First-principles data

Within PBEsol, VAlN2H (P-6m2) (+2% isotropic strain within the (0001) plane) is found to have a lattice strain Δd/d0 of the (0001) planes of -0.314 %.

gallium(III) nitride (+1.5% isotropic strain within the (0001) plane) was studied in PBEsol, where its lattice strain Δd/d0 of the (0001) planes equals -0.710 %.